At the r²SCAN shifted to the HSE06 gap level, Na2TlGdO4 (space group Fmmm) shows a calculated onset above band gap of 0.13 eV, an onset of direct absorption at 10 per μm of 3.75 eV, a direct absorption at 589 nm of 0.00 per μm and an efficiency of an ideal solar cell 0.5 μm thick by direct absorption of 14.1 %. At the r²SCAN+rVV10 level, Cs3Sc2USe6 (space group C2/m) shows a net moment of 0.00 μB/atom. At the r2SCAN meta-GGA level, YSnF7 (space group P21) shows an energy of formation of -3.51 eV/atom. At the r2SCAN meta-GGA level, CsLiThO3 (space group Cmcm) shows a nearest neighbours (Li–O) of 1.92 Å, a nearest neighbours (Th–O) of 2.33 Å and a nearest neighbours (Cs–O) of 3.26 Å. According to r²SCAN+rVV10 shifted to the HSE06 gap, US2Br2 (space group C2/m) has a calculated onset above band gap of 0.09 eV, an onset of direct absorption at 10 per μm of 3.46 eV, a direct absorption at 589 nm of 0.00 per μm and an efficiency of an ideal solar cell 0.5 μm thick by direct absorption of 6.5 %. According to r²SCAN+rVV10, KCe2Se3 (space group P63/mmc) has a calculated band gap of 0.00 eV. According to r2SCAN meta-GGA, Hf4AuZnN2 (space group P-6m2) has an electrons per atom (filled shells, Hf 5d) of 2.8, a band centre from the Fermi level (filled shells, Hf 5d) of -2.89 eV, an electrons per atom (filled shells, Au 5d) of 9.5, a band centre from the Fermi level (filled shells, Au 5d) of -4.84 eV, an electrons per atom (filled shells, Zn 3d) of 9.9 and a band centre from the Fermi level (filled shells, Zn 3d) of -6.96 eV. According to HSE06 hybrid DFT, C14H16FeN2O6 (space group P21/c) has a calculated band gap of 2.64 eV.